Formula, Symmetry, System, Theory, Result, lab value
AlAuBa2, "P21/m, No. 11", -, r²SCAN, volume 36 Å³/atom, -
ThNi2H2, P6/mmm, -, r2SCAN+rVV10, formation energy -0.4 eV/atom, -
(10-12)-oriented hexagonal Laves phase Os2Zr surface, -, -, PBE, surface energy 2.6 J/m2, -
PdLa, "I41/amd, No. 141", -, PBE, volume 26 Å³/atom, -
CuPbBr3, "Cmcm, No. 63", hydrogen interstitial defect, the study of a defect in HSE06 (on r2SCAN+rVV10's structures), "defect's donor level by HSE06, below the conduction-band bottom 1.08 eV; defect's acceptor level by HSE06, above the valence-band top 1.60 eV; defect's deepest level by HSE06, from the nearer band edge 1.08 eV", -
diarsenic trioxide, "Cmc21, No. 36", -, r²SCAN, calculated least direct gap 4.23 eV, "As2O3 (monoclinic, P21/c): band gap = 4.0 eV"
Sr–O pair in the 10 nm Ga17In19N36 layer, -, -, VASP (PBE+U), level above the valence edge 0.3429 eV; internal quantum efficiency at 1000 A/cm² 43.4 %, -
Cs3Cu4Se4, P2/m, -, PBE, formation energy -0.6 eV/atom, -
(010)-oriented NbCsB2O6 surface, "Pmn21, No. 31", -, r2SCAN+rVV10, surface energy 0.5 J/m2, -
ErAu2, I4/mmm, -, r²SCAN, density 15.37 g/cm³; energy above competing phases -78 meV/atom; states at Fermi level 0.32 per eV per atom, -
"Pd3Au/Au/Pd(111) at −2% strain, 0 °C", -, -, VASP (RPBE), d-band centre -1.47 eV; lowest exchange energy with the second layer -0.23 eV; CO adsorption energy -1.44 eV; CO coverage 0.50 ML, -
(112)-oriented PdAcSi surface, "I41md, No. 109", -, r²SCAN, surface energy 1.0 J/m2, -
WTeO6, "R-3, No. 148", -, HSE06, calculated least direct gap 3.93 eV, -
barium tetrahydroaluminate, "R-3m, No. 166", -, r²SCAN, net magnetic moment 0.0 μB/atom, -
TlRhGe, "P4/nmm, No. 129", no spin, r2SCAN+rVV10, volume 23 Å³/atom, -
CaKSb, "P4/nmm, No. 129", -, r2SCAN+rVV10, volume 38 Å³/atom, -